CH3C(C)CHC(CH2)CH3/Ru(0001) by rev-vdW-DF2 => shortest bond from adsorbate C to surface Ru 1.99 Å, shortest bond from adsorbate H to surface Ru 1.96 Å, longest C-C bond length within the adsorbate 1.52 Å, C-H bond length within the adsorbate 1.16 Å